Simulation summary

* MoS2, recoiling S atom, 2H polytype, bonded to 3 Mo, 150-atom cell at 0 K, at r2SCAN+rVV10's lattice, kicked along [0.8 -1 0.2 -0.14], 60° from pointing at a bonded neighbour, on a line that passes 1.4 Å from the S atom 2.8 Å ahead, one trajectory after a recoil of 13.1 eV: r2SCAN molecular dynamics residual Mo vacancy count 0.00, residual S vacancy count 1, total number of atoms left in interstitial, off-lattice or antisite positions 1, number of atoms that replaced another atom of the same element 0.00, final displacement of the primary knock-on atom 5.0 Å